Computed values

According to r2SCAN, a neutral Si monovacancy (site 2 of 4) in orthorhombic Ge5Si4C (No. 44) (50-atom cell, chemical potentials of the pure elements) has a formation energy E_f of 2.73 eV.